[PBEsol] MgTiB4 (P6/mmm): resistivity at 300 K of a square wire 8 nm wide = 19.2 μΩ cm
[PBEsol] ScV4C5 (R-3m, rhombohedral): spin polarisation of the current, negative for the minority spin = 0.0 %
[the learned potential PET-MAD, at its own relaxed structure and not DFT's] ordered Rb0.5K0.5Au (R-3m, rhombohedral): volume in a learned potential, at its own relaxed structure = 38.48 Å³ per atom, formation energy in a learned potential, at its own relaxed structures = -0.208 eV per atom, energy above rivals in a learned potential, at its own relaxed structures = 121 meV per atom
[r2SCAN] CsPd5AuI2 (P4/mmm, tetragonal): density = 8.71 g/cm³, energy above competing phases = 206 meV/atom, cohesive energy = 3.28 eV/atom, states at Fermi level = 0.89 per eV per atom